First-principles data

When TaRu8 (I4/mmm) is calculated with DFT (PBEsol) (remark: doubtful), the density of states within about 0.2 eV of the Fermi level is 1.109 states/eV per atom. We ran MACE-MPA-0 (machine-learned potential) on tetragonal SnCo2Pt5 (I4/mmm, tetragonal) and found that its elastic constant C44 is 63.21 GPa, its Poisson's ratio (Hill average) is 0.364, its longitudinal speed of sound in a polycrystal is 4.204 km/s, its transverse speed of sound in a polycrystal is 1.946 km/s and its elastic Debye temperature is 263.4 K. We ran TASK on orthorhombic CIN (Pmmn, orthorhombic) (1.5 GPa) and found that its hole mass (harmonic mean over directions) is 1.039 m_e. When monoclinic TaLuSe4 (P2/c, monoclinic) (0.5 GPa) is calculated with PET-OMat-S (machine-learned potential), the volume is 24.6 Å³ per atom. We ran vdW-DF on tetragonal GaTa2 (I4/mmm, tetragonal) and found that its calculated band gap is 0.00 eV. When orthorhombic Ni5PdFe2 (Pbam, orthorhombic) ((001) in-plane biaxial strain of +1%) is calculated with MACE-MPA-0 (machine-learned potential), the volume is 11.9 Å³ per atom. When rhombohedral BaSiF6 (R-3, rhombohedral) is calculated with optPBE-vdW, the mean electron mass is 0.54 electron masses. We ran DFT (PBEsol) on cubic ZrSi3 (Pm-3m, cubic) and found that its bulk modulus is 123 GPa. We ran DFT-LDA on triclinic GaKBr6 (P1, triclinic) (ε_[001] = -1%, uniaxial) (remark: doubtful) and found that its hole mass (harmonic mean over directions) is 3.062 m_e. We ran r2SCAN meta-GGA on orthorhombic Mn3B4 (Immm, orthorhombic) (4 GPa) and found that its density of states within about 0.2 eV of the Fermi level is 0.284 states/eV per atom, its spin polarisation near the Fermi level is 3.60 % and its largest spin moment on one atom is 2.515 μB. Experimentally, Mn3B4 (Immm) at ambient pressure has an ordered moment of 0.44 μB (powder, for Mn, Mn at 4(g) site, neutron diffraction). When La2Fe2SiGe3 (P-1) is calculated with HSE06 hybrid DFT, the density of states within about 0.4 eV of the Fermi level is 0.363 states/eV per atom. We ran HSE06 hybrid DFT on RbSeO2F (P21/m) (-1.6% biaxial strain in the (001) plane) (remark: doubtful) and found that its mean electron mass is 1.07 electron masses. When tetragonal Pd2PtLi (P4/mmm, tetragonal) is calculated with r2SCAN meta-GGA, the density of states within about 0.2 eV of the Fermi level is 0.773 states/eV per atom, the mean Fermi velocity is 3.867 10⁵ m/s, the shear modulus (Hill average) is 58.04 GPa, the Young's modulus (Hill average) is 154.8 GPa, the elastic constant C11 is 201.2 GPa and the elastic constant C12 is 113.8 GPa. When orthorhombic Co2IrRu3Nb2 (Pmm2, orthorhombic) (15 GPa) is calculated with DFT (PBEsol), the density of states within about 0.2 eV of the Fermi level is 0.905 states/eV per atom. When monoclinic MoRe4Ta2 (C2/m, monoclinic) is calculated with vdW-DF2, the density of states within about 0.2 eV of the Fermi level is 0.800 states/eV per atom. When TaCo2Al5 (I4/mmm) is calculated with MACE-MPA-0 (machine-learned potential), the shear modulus (Hill average) is 94.41 GPa, the Young's modulus (Hill average) is 234.3 GPa, the elastic constant C11 is 250.7 GPa, the elastic constant C12 is 91.70 GPa, the elastic constant C13 is 105.7 GPa and the elastic constant C33 is 250.2 GPa. When cubic Hf4BP3 (Pm-3m, cubic) (4.5 GPa) is calculated with SCAN, the density of states within about 0.2 eV of the Fermi level is 0.327 states/eV per atom. We ran DFT-LDA on orthorhombic Pd2Co (Immm, orthorhombic) and found that its density of states within about 0.2 eV of the Fermi level is 0.942 states/eV per atom, its mean Fermi velocity is 3.350 10⁵ m/s, its spin polarisation near the Fermi level is -68.77 %, its largest spin moment on one atom is 1.935 μB, its magnetocrystalline anisotropy (positive for an easy axis) is 0.016 meV/atom and its magnetocrystalline anisotropy per volume (positive for an easy axis) is 0.192 MJ/m³. We ran rev-vdW-DF2 on HfNbMo2S8 (P-6m2) and found that its energy of formation is -1.15 eV per atom. We ran DFT (PBEsol) on monoclinic Sc4AsSe4 (C2/m, monoclinic) and found that its calculated band gap is 0.00 eV. We ran r2SCAN meta-GGA on orthorhombic Al4CoPt2Cu (Cmmm, orthorhombic) and found that its density is 9.690 g/cm³, its mean distance to the nearest neighbour is 2.525 Å, its lattice constant a is 6.406 Å, its lattice constant b is 11.75 Å, its lattice constant c is 2.827 Å and its mean distance from the Co site to its 8 nearest neighbours is 2.462 Å. When cubic GaCo3 (Fm-3m, cubic) is calculated with r2SCAN meta-GGA, the density of states within about 0.2 eV of the Fermi level is 0.819 states/eV per atom, the mean Fermi velocity is 3.278 10⁵ m/s, the spin polarisation near the Fermi level is -63.21 %, the shear modulus (Hill average) is 78.33 GPa, the Young's modulus (Hill average) is 204.9 GPa and the elastic constant C11 is 227.7 GPa. We ran r2SCAN meta-GGA on orthorhombic Pt2CuPbO6 (Cmmm, orthorhombic) and found that its volume is 12.3 Å³ per atom. When rhombohedral Pt6Se (R-3m, rhombohedral) is calculated with r2SCAN meta-GGA, the density is 18.76 g/cm³, the mean distance to the nearest neighbour is 2.659 Å, the lattice constant a is 4.465 Å, the lattice constant c is 19.22 Å and the mean distance from the Pt site to its 14 nearest neighbours is 2.921 Å.